DFT results

## substitutional Pd at the Nb site 0.7 Å below the Si-terminated NbSi₂(101̄2) surface
rev-vdW-DF2 results
Pd height above the topmost atoms of the clean surface: -0.99 Å
off-site relaxation distance of palladium: 0.24 Å
nearest-neighbor Pd–Si distance: 2.43 Å
Bader charge of the palladium atom: -0.66 e
largest atomic displacement in the host lattice: 0.78 Å

## substitutional Pd at the Ir site 3.5 Å below the Si-terminated IrSi(011) surface, lattice parameters b < a < c
rev-vdW-DF2 results
Pd height above the topmost atoms of the clean surface: -3.43 Å
off-site relaxation distance of palladium: 0.12 Å
nearest-neighbor Pd–Si distance: 2.43 Å
nearest-neighbor Pd–Ir distance: 2.80 Å
Bader charge of the palladium atom: -0.56 e
largest atomic displacement in the host lattice: 0.17 Å

## Pd in place of one Cu atom in the top plane of the Cu(111) surface
rev-vdW-DF2 results
Pd height above the topmost atoms of the clean surface: 0.09 Å
off-site relaxation distance of palladium: 0.09 Å
nearest-neighbor Pd–Cu distance: 2.58 Å
Bader charge of the palladium atom: -0.36 e
largest atomic displacement in the host lattice: 0.04 Å

## substitutional Pd impurity at a lattice site 2.2 Å beneath the (110) surface of Nb
rev-vdW-DF2 results
Pd height above the topmost atoms of the clean surface: -2.29 Å
off-site relaxation distance of palladium: 0.05 Å
nearest-neighbor Pd–Nb distance: 2.82 Å
Bader charge of the palladium atom: -1.16 e
largest atomic displacement in the host lattice: 0.06 Å